Simulation summary

At the r2SCAN level, beryllium diphosphide (C2/c) (T/K = 300) shows a 100 × F_cubic/F_harmonic at classical thermal displacements of 13, a % of heat-carrying phonon scattering from 4ph processes of 5 and an off-diagonal contribution to lattice thermal conductivity in percent of 0.00.